Calculated properties

formula & space group & method & states at the Fermi level per eV per atom of its element (Te 5p) \\
\hline
LaBi2O4Te & P4/mmm & DFT-r2SCAN & 0.92 \\